First-principles data

Formula; Symmetry; Case; Method; Remark; Specific surface energy [J m⁻²]; measured
CsGeBr2Cl; Cm; (010) surface, 16.0 Å film; r2SCAN meta-GGA; -; 0.09; -
epsilon-In2S3 (10-11); -; film thickness 11.0 Å; DFT (PBE); -; 0.23; -
dhcp Al (10-10); P63/mmc; film thickness 7.4 Å; PBE+D3(BJ); -; 1.22; Al (Fm-3m): mean surface energy 1.14 J/m² (in ultra high vacuum or helium)
BeHg2Zn (001); P21; film thickness 18.8 Å; PW91; doubtful: it includes the strain energy of another functional's geometry; -0.18; -
TiHfCN (11-20); R3m; film thickness 9.5 Å; DFT (PBEsol); doubtful: it includes the strain energy of another functional's geometry; 3.45; -
cubic ScN (001); -; film thickness 6.7 Å; DFT (PBEsol); -; 1.36; -
ordered Ta0.5Nb0.5N (100); Amm2; film thickness 4.4 Å; PW91; doubtful: it includes the strain energy of another functional's geometry; 2.98; -
VZn3; Pm-3m; (111) surface, 6.5 Å film; DFT (PBEsol); -; 2.00; -
LaTiSi2 (110); Pmn21; film thickness 10.1 Å; DFT (PBE); -; 1.03; -
Zr3CN2; P-3m1; (10-10) surface, 5.6 Å film; DFT (PBEsol); -; 2.98; -
Ba2N; R-3m; (11-20) surface, 9.8 Å film; MACE-MPA-0 (machine-learned potential); -; 0.25; -
BAlAsSb; R3m; (11-20) surface, 7.7 Å film; MACE-MPA-0 (machine-learned potential); -; 0.55; -
wurtzite BeSe (11-20); -; film thickness 7.3 Å; rSCAN; doubtful: it includes the strain energy of another functional's geometry; 0.48; -
ordered Ga0.6Al0.4Sb (11-20); R3m; film thickness 6.6 Å; SevenNet-0 (machine-learned potential); -; 0.39; -
AuSb2; Pa-3; (001) surface, 13.3 Å film; PBE+D4; doubtful: it includes the strain energy of another functional's geometry; 0.71; -
ordered Sc0.5Al0.5N (11-20); P3m1; film thickness 10.0 Å; WC; doubtful: it includes the strain energy of another functional's geometry; 1.64; -
WPb2 (0001); P6222; film thickness 5.1 Å; DFT (PBE); -; 0.37; -
Fe (001); Fm-3m; film thickness 18.7 Å; EAM (force field); -; 1.57; Fe (α (bcc), Im-3m): mean surface energy 2.2 J/m²
Ga3As2Sb (010); Imm2; film thickness 12.4 Å; DFT (PBEsol); -; 0.69; -
CuO (101); P42/mmc; film thickness 5.0 Å; DFT (PBEsol); -; 0.63; -
BaSrCuO2Br (11-20); R3m; film thickness 6.1 Å; MACE-MPA-0 (machine-learned potential); -; 0.52; -
Li2MgTl (110); Fm-3m; film thickness 7.1 Å; DFT (PBE); doubtful: it includes the strain energy of another functional's geometry; 0.61; -
rock-salt SnSe (001); Fm-3m; film thickness 9.0 Å; MACE-MPA-0 (machine-learned potential); -; 0.24; -
Pt2Ga3 (0001); P-3m1; film thickness 5.2 Å; PET-MAD-S 1.6 (machine-learned potential); -; 1.15; -